First-principles data

antipolar o-ZrO$_2$ (Pbca) with 3.12% of cation sites occupied by Ba and 3.12% by Mo, fully relaxed, single Zr$_{30}$BaMoO$_{64}$ SQS by r2SCAN+rVV10 -> effective coordination number around Ba 7.0, mean bond length of barium atoms 2.512 Å, effective coordination number around Zr 6.7, mean bond length of zirconium atoms 2.149 Å, effective coordination number around Mo 6.2, mean bond length of molybdenum atoms 1.972 Å
Ba-doped antipolar orthorhombic Pbca Hf$_{0.5}$Zr$_{0.5}$O$_2$ with 3.12% Ba on the cation sites and 1.56% charge-compensating O vacancies on the O sites, in-plane lattice fixed to the polar phase's (001) plane at -1% biaxial strain, most stable orientation of this phase, one Zr$_{16}$Hf$_{15}$BaO$_{63}$ special quasirandom structure by r2SCAN+rVV10 -> effective coordination number around Ba 7.2, mean bond length of barium atoms 2.609 Å, effective coordination number around Hf 6.7, mean bond length of hafnium atoms 2.123 Å, effective coordination number around Zr 6.7, mean bond length of zirconium atoms 2.141 Å